{"formula": "Sr2CaPd3Sb4", "sg": "P-4m2", "case": "neutral Sr vacancy, 30-atom cell, from the pure elements", "xc": "r2SCAN+SOC", "remark": "doubtful: it includes the strain energy of another functional's geometry", "ΔEf [eV]": 3.5}
{"formula": "rhombohedral As4Ga7N3", "sg": "R3", "case": "point defect S_N, 1 in every 6 substituted", "xc": "DFT (r2SCAN)", "unit cell dimension a [Å]": 9.752, "lattice parameter c [Å]": 9.095, "mean dopant–neighbour distance over the 4 closest atoms [Å]": 2.418, "volumetric strain based on volume per atom [%]": 5.182}
{"formula": "monoclinic Ga3In4Sb7", "sg": "Cm", "case": "point defect V_Ga[0] (site 1 of 3), cell size N_atoms = 42", "xc": "DFT (r2SCAN)", "net spin magnetic moment per cell [μ_B]": 1.018, "max. atomic spin moment ms [μ_B]": 0.167}
{"formula": "Lu2ZrO5", "sg": "Cmcm", "case": "(001) surface, 10.7 Å film", "xc": "HISS+SOC", "valence band maximum below the vacuum level [eV]": 6.1}